Formula  System  Method  Remark  Surface excess stress parallel to the cell edge of length 5.20 Å (positive values indicate tension) [N/m]  Surface stress f⊥ (perpendicular to the 5.20 Å cell edge, positive for tension) [N/m]  Absolute shear surface stress along the 5.20 Å lattice vector [N/m]
freestanding (100)-oriented tetragonal ZrO₂ (P42/nmc) thin film with a thickness of 8 cation layers  indexed on a 3.6 × 3.6 × 5.2 Å cell, with 3 × (O added as a peroxide) on each face per 37 Å² cell  r2SCAN+rVV10  not checked against measurements; it may have no barrier to the lower form; only metastable  0.88  0.62  0.50